Calculated properties

* barium gadolinium sulfide (BaGd2S4) (space group Pnma): HSE thermal-conductivity-weighted median phonon mean free path at 300 K from HSE06 BTE calculations 34.9 nm, fraction of the scattering of heat-carrying phonons arising from four-phonon (4ph) processes in an HSE06 Boltzmann transport calculation at 300 K 5.3 %
* wurtzite zinc telluride: r²SCAN r2SCAN electronic dielectric constant 7.64; vs measured: ZnTe (zincblende, F-43m): electronic permittivity = 7.3
* Cu2SiSe3 (space group Cc): Boltzmann equation in the hybrid HSE06 relative weight of the Wigner coherence term in κ_lat at 300 K (BTE with the HSE06 hybrid functional) 8.59 %, κph anisotropy ratio (max/min, 300 K, HSE06-BTE) 1.38, smallest eigenvalue of κ_lat (HSE06, phonon BTE, T = 300 K) 1.67 W/m·K, mean frequency-normalised phonon linewidth at 300 K from HSE06 Boltzmann transport 5.43 %, κl,avg (HSE06, T = 300 K) 1.95 W/m·K
* MgCN2 (space group R-3m): r²SCAN formation energy from the elements -0.75 eV per atom; vs measured: formation enthalpy = -60.3 kcal/mol (298 K)